DFT results

With rev-vdW-DF2, we obtain for the band of the symmetric C-H stretch of CH2 bonded to C and Zn (one mode per cell) at the reacting site after the step O-SiMe3* + ZnEt2 → O-ZnEt* + SiMe3Et (earlier: SiMe3(NMe2) binds at O-H and loses NMe2 as HNMe2) on OH-terminated α-cristobalite SiO<sub>2</sub>(101) with 4.9 single Si-OH groups per nm² (cell area 1.6 nm²) (remark: not checked against measurements; the product may have lower forms) an IR intensity per cell with the field normal to the surface of 4.6 km/mol.
With DFT-PBEsol, we obtain for the band of the N-H stretch of weakly hydrogen-bonded NH bonded to two Si (one mode per cell) at the reacting site before the step N-HfCl3* + N2H4 → N-HfCl2(NHNH2)* + HCl (earlier: HfCl4 binds at N-H and loses Cl as HCl) on NH<sub>2</sub>/NH-terminated β-Si<sub>3</sub>N<sub>4</sub>(0001) (6.0 NH<sub>2</sub> nm⁻², 6.0 NH nm⁻²) (cell area 1.5 nm²) (remark: not checked against measurements) an IR intensity per cell with the field normal to the surface of 13 km/mol.
With r2SCAN+rVV10, we obtain for the band of the Si-Si stretch of SiH bonded to two Cl and Si (mixed with the symmetric Si-Cl stretch of Cl bonded to Si; motion of the slab's own bonds; one mode per cell) at the reacting site after the step SiH2Cl2(g) → SiHCl2* + H* (at the two atoms of one dimer (bare Si and bare Si)) on clean Si(001)-2×1 (2.4 nm² cell) (remark: not checked against measurements; the product may have lower forms) an IR intensity per cell with the field normal to the surface of 6.6 km/mol.
Calculations on the band of the bend of CH bonded to two C (mixed with the C-C stretch of CH bonded to two C; the 2nd highest in wavenumber of 9 such; one mode per cell) at the reacting site after the step OH* + aniline → NHPh* + H2O on hydroxylated monoclinic HfO2(-111), with 2.3 terminal OH and 2.3 bridging OH per nm² (1.3 nm² cell) with rev-vdW-DF2 (remark: not checked against measurements; the product may have lower forms) yield an IR intensity per cell with the field normal to the surface of 0.9 km/mol.